a-Ta45N30O25 (melt-quenched) was studied in GGA-PBEsol (remark: a learned potential made the glass), where its typical distance from O to the nearest O equals 2.54 Å, its typical distance from O to the nearest N equals 2.62 Å, its typical distance from O to the nearest Ta equals 2.00 Å, its typical distance from N to the nearest N equals 2.72 Å, its typical distance from N to the nearest Ta equals 2.03 Å and its typical distance from Ta to the nearest Ta equals 2.83 Å. Within GGA-PBEsol, a-Mo36Si54O10 (melt-quenched) (remark: its elements have begun to separate, so it may depend on the cell's size; a learned potential made the glass) is found to have a typical distance from O to the nearest O of 2.49 Å, a typical distance from O to the nearest Mo of 2.94 Å, a typical distance from O to the nearest Si of 1.66 Å, a typical distance from Mo to the nearest Mo of 2.82 Å, a typical distance from Mo to the nearest Si of 2.45 Å and a typical distance from Si to the nearest Si of 2.48 Å.